Simulation summary

Au5Li4 in I4/mmm / r2SCAN / energy of formation -0.4 eV per atom